First-principles data

SiCl3N(CH3)2 adspecies on the Si termination of tetragonal WSi2(112) | rev-vdW-DF2 | shortest bond from adsorbate N to surface Si: 2.17 Å | C-N bond length within the adsorbate: 1.50 Å | N-Si bond length within the adsorbate: 1.80 Å | longest Si-Cl bond length within the adsorbate: 2.05 Å
electron-impact fragmentation of B(SH)2 gas into the positive ion B(SH)⁺ and the negative ion SH⁻ | ωB97M-V//ωB97X-D3(BJ) (remark: not checked against measurements) | thermochemical threshold energy at 0 K: 10.23 eV